When La7FeBr12 [#148] is calculated with r2SCAN+rVV10, the E_f is -1.84 eV per atom.

When Ba5B4TeO14 [#128] is calculated with DFT (r2SCAN), the electron eff. mass (ab plane) is 1.3 m₀ and the me*[001] is 0.70 m₀.

We ran DFT (r2SCAN) on Ti6Zn2CN [#225] and found that its reflectivity (450 nm) is 51 %, its reflectivity (550 nm) is 54 %, its reflectivity (633 nm) is 56 % and its reflectivity (650 nm) is 57 %.

When CaHf(PO4)2 [#62] is calculated with DFT (r2SCAN), the average Bader volume of Ca is 12.4 Å³, the average Bader volume of Hf is 9.8 Å³, the average Bader volume of P is 2.7 Å³ and the average Bader volume of O is 15.5 Å³.

When Na3NbOF6 [#19] is calculated with DFT (r2SCAN), the number of electrons in occupied 4d states per Nb atom is 2.3, the centre of gravity of the occupied Nb 4d states with respect to the top of the valence band is -2.94 eV, the number of electrons in occupied 2p states per O atom is 4.7, the centre of gravity of the occupied O 2p states with respect to the top of the valence band is -0.50 eV, the number of electrons in occupied 2p states per F atom is 5.6 and the centre of gravity of the occupied F 2p states with respect to the top of the valence band is -1.91 eV.

We ran DFT (r2SCAN) on Ti5Ir4Pt [#123] and found that its density of states at the Fermi level with spin-orbit coupling is 0.81 per eV per atom and its cohesive energy with SOC is 6.33 eV per atom.

When wurtzite zinc polonide is calculated with r2SCAN+rVV10, the energy above hull (E_hull) is 7 meV per atom, the cohesion energy is 2.33 eV per atom, the ρ is 7.33 g/cm3 and the formation energy E_f calculated with spin–orbit coupling (SOC) is -0.164 eV per atom. In experiments on ZnPo (sphalerite, F-43m), the density is 7.2 g/cm³.

When Rh6IrGa [#123] is calculated with DFT (r2SCAN), the real part of the dielectric function at 633 nm is -30 and the imaginary permittivity ε″ at 633 nm is 38.

We ran DFT (r2SCAN) on Y3RhIr2Al2Sn [#38] and found that its reflectivity (450 nm) is 53 %, its reflectivity (550 nm) is 49 %, its reflectivity (633 nm) is 48 % and its reflectivity (650 nm) is 51 %.

We ran DFT (r2SCAN) on CsRb3Bi2O5 [#8] and found that its n-type DOS effective mass is 3.5 m₀, its conduction-band effective DOS at room temperature is 1.7e+20 per cm³, its CB1–CB2 separation is 0.43 eV, its hole mass is 12 m₀, its hole density-of-states effective mass is 11 m₀ and its VB effective density of states at room temperature is 9.4e+20 per cm³.

When V10Si6N [#162] is calculated with DFT (r2SCAN), the elastic constant C11 is 412 GPa, the elastic constant C12 is 133 GPa, the elastic constant C13 is 111 GPa, the elastic constant C33 is 393 GPa, the elastic constant C44 is 142 GPa and the elastic constant C15 is 8.9 GPa.

When Tl2GeSe3 [P-1] is calculated with r2SCAN+rVV10, the number of electrons in occupied 4p states per Se atom is 4.4 and the centre of gravity of the occupied Se 4p states with respect to the top of the valence band is -2.25 eV.

When Bi14O20(SO4) [Cm] is calculated with r2SCAN shifted to the HSE06 gap, the photon energy at which the direct absorption coefficient reaches 1 μm⁻¹ is 4.09 eV, the calculated onset energy in excess of the band gap Eg is 0.16 eV, the photon energy at which the direct absorption coefficient reaches 10 μm⁻¹ is 4.34 eV, the direct-transition absorption coefficient α(589 nm) is 0.00 per μm and the ideal solar cell efficiency for a 0.5 μm thick absorber with direct absorption only is 0.0 %.

When Na3Ho3HfS8 [#166] is calculated with DFT (r2SCAN), the sodium electric field gradient (Vzz) is -0.23 ×10²¹ V/m², the electric field gradient asymmetry η at the sodium nucleus is 0.11, the magnitude of e²qQ/h at the Na site is 0.591 MHz, the highest zero-field quadrupole resonance frequency of the Na nuclei is 0.296 MHz, the hafnium electric field gradient (Vzz) is 1.64 ×10²¹ V/m² and the electric field gradient asymmetry η at the hafnium nucleus is 0.00.

When Ag3Pd3GaO8 [#12] is calculated with DFT (r2SCAN), the logarithmic volume derivative of the magnetic moment is 0.45 and the hydrostatic bulk modulus is 118 GPa.

We ran DFT (r2SCAN) on YPd6In [#123] (remark: metallic, and in good metals electrons carry most of the heat) and found that its ratio of bulk modulus to shear modulus is 3.19, its speed of sound (longitudinal) is 4.45 km/s, its shear sound velocity is 2.09 km/s, its mean sound speed is 2.36 km/s, its θD is 275 K and its κL,min is 0.74 W/m·K.

We ran DFT (r2SCAN) on P2Te3O11 [#14] and found that its number of electrons in occupied 2p states per O atom is 5.0 and its centre of gravity of the occupied O 2p states with respect to the top of the valence band is -3.10 eV.

When Sn3AsSe6 [#11] is calculated with hybrid DFT (HSE06), the calculated bandgap energy is 0.00 eV.

We ran DFT (r2SCAN) on Y3HgCd3Ga2 [#189] and found that its magnitude of e²qQ/h at the Ga site is 25.6 MHz and its highest zero-field quadrupole resonance frequency of the Ga nuclei is 12.8 MHz.

When NaSn2(AsO4)3 [#167] is calculated with DFT (r2SCAN), the electron band mass is 0.36 m₀.

When Rb3Tl3CoBr8 [#166] is calculated with r2SCAN+U+rVV10, the VB effective density of states at room temperature is 1e+20 per cm³, the VB1–VB2 splitting in the spin channel of the VBM is 0.01 eV and the E_VBM − E_VBM(opposite spin) is 0.03 eV.

When GeIrS [#14] is calculated with DFT (r2SCAN), the effective mass of holes at 3° to the bc-plane normal is 0.24 m₀, the hole mass along the b-axis is 0.73 m₀ and the effective mass of holes at 3° to the c-axis is 0.94 m₀.

When Tl2MnSnF6 [#148] is calculated with r2SCAN+U, the electron band mass is 0.95 m₀.

When La2Ru2Cu [#71] is calculated with DFT (r2SCAN), the wavelength at the reflectance minimum is 610 nm and the reflectance at the dip is 54 %.